First-principles data

Q: What does DFT (r2SCAN) give for Ba8Bi10O27 (space group R-3, no. 148)?
A: The majority-minus-minority spin polarisation of the current is 0.00 %, the ħω_p (minimum over directions) is 1.05 eV, the maximum plasma frequency over all directions is 1.10 eV, the product of bulk resistivity and electron mean free path is 150.4 10⁻¹⁶ Ω m², the ρλ along the best axis is 146.3 10⁻¹⁶ Ω m² and the ρλ along the worst axis is 159.4 10⁻¹⁶ Ω m².